monoclinic Fe3Ni7 intermetallic (space group C2/m)
functional: DFT (r2SCAN)
shortest interatomic contact: 2.451 angstrom

In3Ga3Al2Sb8 (space group Cm), Pb substituting for Ga (site 1 of 3), 1 in 9
functional: hybrid DFT (HSE06)
calculated energy separation between the highest filled and lowest empty states: 0.000 eV

(11-20)-oriented rhombohedral vanadium iridium carbide V2IrC surface (space group R3m), 7.1 Å thick film
functional: HSEsol
DOS within ~0.2 eV of E_F: 0.546 states/eV per atom

(001)-oriented orthorhombic Se surface (space group Cmcm), 11.3 Å thick film
functional: HSEsol
electron work function: 4.9 eV
expt.: Se (phase not stated): work function = 5.9 eV (clean surface in vacuum)

trigonal NbMoSi2C4 (space group P3m1), Mo-site In (In_Mo), sublattice concentration 1/4
functional: r²SCAN+SOC
substitution energy E_sub: 0.6 eV

rhombohedral thallium indium titanium chloride Tl2InTiCl6 (space group R-3), Ti-site Pt (Pt_Ti), sublattice concentration 1/4
functional: DFT (PBEsol)
calculated largest E_g near the Fermi energy: 0.706 eV
calculated energy separation between the highest filled and lowest empty states: 0.000 eV

hexagonal zirconium titanium carbide Zr2TiC (space group P-6m2)
functional: MS-B86bl
remark: doubtful: the average over energy may be far from the value at the Fermi level itself, and can even change the other way
DOS within ~0.4 eV of E_F: 0.814 states/eV per atom

(10-10)-oriented trigonal rhodium germanide RhGe4 surface (space group P3121), 14.3 Å thick film
functional: DFT (r2SCAN)
surface energy per unit area: 1.1 J/m²

Ti3In2 (space group R-3m)
functional: r²SCAN-L
DOS within ~0.2 eV of E_F: 0.793 states/eV per atom
spin polarization near the Fermi level: -27.92 %
maximum local spin moment: 0.768 Bohr magnetons

BiSeBr (space group P63mc), sheet, 4 layers
functional: r²SCAN+D3(BJ)
remark: doubtful: two programs disagree under rev-vdW-DF2
calculated E_gap: 0.8 eV
expt.: bulk BiSeBr (Pnma): optical gap = 1.54 eV (light polarised E perpendicular to c)

V5Rh4Pd (space group P4/mmm), Ti substituting for V (site 1 of 3), 10% Ti
functional: OFR2
DOS within ~0.4 eV of E_F: 1.100 states/eV per atom

Au5Cu (space group P4/mmm), (110) surface, 8.1 Å film
functional: DFT (r2SCAN)
DOS within ~0.2 eV of E_F: 0.309 states/eV per atom

tetragonal MgZrSn intermetallic (space group P4/nmm), (001) surface, 7.8 Å thick film
functional: HSE12
calculated E_gap: 0.0 eV

orthorhombic magnesium aluminum oxide MgAl2O4 (space group Cmcm), Mg-site Mn (Mn_Mg), sublattice concentration 1/6
functional: r²SCAN+rVV10
substitution energy E_sub: 2.3 eV

tetragonal Hf4Ir3Cu intermetallic (space group I4/mmm), Ir-site Ag (Ag_Ir) (8-fold site), sublattice concentration 1/12
functional: SOGGA
remark: doubtful: it includes the strain energy of another functional's geometry
substitution energy E_sub: 2.1 eV

RuPdGa2 (space group P4/mmm), (110) surface, 8.6 Å film
functional: mBEEF
DOS within ~0.2 eV of E_F: 0.396 states/eV per atom

FeIr3Ga2 (space group P4/mmm), (101) surface, 11.4 Å film
functional: DFT (PBEsol)
surface energy per unit area: 2.4 J/m²

Ta2Mn3Si (space group P63/mmc), (10-10) surface, 12.5 Å film
functional: DFT (r2SCAN)
net magnetization: 0.9 Bohr magnetons per atom

Li3LaAt6 (space group C2), neutral La-on-Li antisite (site 2 of 3), 30-atom cell
functional: hybrid DFT (HSE06)
calculated largest E_g near the Fermi energy: 2.209 eV
calculated energy separation between the highest filled and lowest empty states: 0.302 eV
total spin magnetic moment of the cell: 2 Bohr magnetons
maximum local spin moment: 0.559 Bohr magnetons

tetragonal silver zinc aluminum sulfide AgZn2AlS4 (space group I-42m), Zn-site Cd (Cd_Zn), sublattice concentration 1/8
functional: r²SCAN+rVV10
calculated largest E_g near the Fermi energy: 2.324 eV
calculated energy separation between the highest filled and lowest empty states: 2.324 eV

orthorhombic LaGaO3, La-site Eu (Eu_La), sublattice concentration 1/8
functional: MACE-MPA-0+D3(BJ) (machine-learned potential)
substitution energy E_sub: 1.7 eV

tetragonal Sc5Co4Ga intermetallic (space group P4/mmm), (101) surface, 9.2 Å thick film
functional: hybrid DFT (HSE06)
calculated E_gap: 0.0 eV

monoclinic Li11MgNi4Ag2 intermetallic (space group Cm)
functional: hybrid DFT (HSE06)
DOS within ~0.4 eV of E_F: 0.263 states/eV per atom

ZrPd2O6 (space group P-31m), (11-20) surface, 7.6 Å film
functional: r²SCAN+D3(BJ)
surface energy per unit area: 2.0 J/m²

(100)-oriented tetragonal scandium aluminum silicide ScAl2Si surface (space group I-4m2), 5.8 Å thick film
functional: r²SCAN+D3(BJ)
electron work function: 3.8 eV

tetragonal CaCo2Sn2 intermetallic (space group I4/mmm), (100) surface, 4.2 Å thick film
functional: DFT (PBEsol)
electron work function: 4.0 eV

BaZn2Bi2 (space group I4/mmm)
functional: DFT (r2SCAN)
DOS within ~0.4 eV of E_F: 0.255 states/eV per atom

ZrInSb2 (space group Amm2)
functional: hybrid DFT (HSE06)
remark: doubtful: it includes the strain energy of another functional's geometry
E_f: -0.4 eV/atom

(001)-oriented orthorhombic La3GeS2 surface (space group Immm), 6.3 Å thick film
functional: hybrid DFT (HSE06)
calculated E_gap: 0.0 eV

tetragonal scandium rhodium cobalt silicide ScRhCoSi2 (space group I-4m2)
functional: r²SCAN-L
DOS within ~0.2 eV of E_F: 0.473 states/eV per atom

SnGe2Si5 (space group Amm2), Sb substituting for Sn, 25% Sb
functional: DFT (r2SCAN)
a-axis length: 3.964 angstrom
lattice parameter b: 8.041 angstrom
cell length c: 11.21 angstrom
avg. dopant–NN distance (4 neighbors): 2.584 angstrom
relative change in mean atomic volume: -0.220 %

trigonal BaHfAs2O8 (space group P-3), As-site Bi (Bi_As), sublattice concentration 1/6
functional: DFT (PBEsol)
substitution energy E_sub: 3.4 eV